We ran r2SCAN+rVV10 on a-Si30.4Ba10.9Al2.2O19.8N36.8 (remark: a learned potential made the glass) and found that its density ρ is 3.702 g cm⁻³, its modulus of elasticity is 102 GPa, its average cation coordination number is 4.81, its average distance between bonded atoms is 2.170 Å and its ΔEf is -1.82 eV per atom.
When a-B25Al8.3Zn8.3O58.3 is calculated with r2SCAN+rVV10 (remark: a learned potential made the glass), the density ρ is 2.816 g cm⁻³, the modulus of elasticity is 59.4 GPa, the average cation coordination number is 3.64, the average distance between bonded atoms is 1.636 Å and the ΔEf is -2.50 eV per atom.
When amorphous germanium-silicon-selenium-sulfur (45 at.% Ge, 8 at.% Si, 28 at.% Se and 19 at.% S) is calculated with r2SCAN with HSE06's shift (remark: a learned potential made the glass), the refractive index n at λ = 1550 nm is 3.707.
We ran DFT (r2SCAN) on a-Zn14.4Al11.1Si9In6.6O58.9 (remark: a learned potential made the glass) and found that its static relative permittivity εr is 9.60.
When amorphous Si63Al23Zr14 oxynitride with 32% N is calculated with r2SCAN+rVV10 (remark: a learned potential made the glass), the density ρ is 3.183 g cm⁻³, the modulus of elasticity is 137 GPa, the average cation coordination number is 4.33, the average distance between bonded atoms is 1.797 Å and the ΔEf is -2.43 eV per atom.
When amorphous Sn61In32Ge7 oxide is calculated with DFT (r2SCAN) (remark: a learned potential made the glass), the static relative permittivity εr is 15.4.
We ran DFT (r2SCAN) on a-Si25.5Al9.4O65.1 (remark: a learned potential made the glass) and found that its formation energy E_f is -2.934 eV per atom.
We ran r2SCAN with HSE06's shift on a-Sn26.4Ga8.3O65.3 (remark: a learned potential made the glass) and found that its refractive index n at λ = 633 nm is 2.040.